Q: What does RPBE give for diffusion of the pair of substitutional Mg and a vacancy on Al sites along the (112)[1-10] symmetric tilt grain boundary in θ-CuAl2 (remark: not checked against measurements; the defect's lowest form includes an antisite, and might come apart)?
A: The E_segr vs the same defect in bulk CuAl2 (<0 = bound) is -0.76 eV.

Task: estimate the GGA-PBEsol result for diffusion of the pair of substitutional S and a vacancy on Al sites along the coincidence interface of Al-terminated θ-CuAl2(001) with TiN(001) (surface cell ratio 1:4, misorientation 0°, ε1 = 0.3% and ε2 = 0.3% in TiN) (remark: the same calculation in r2SCAN missed its lab check; an idealized interface).
Answer: E_segr vs the same defect in bulk CuAl2 (<0 = bound) -0.53 eV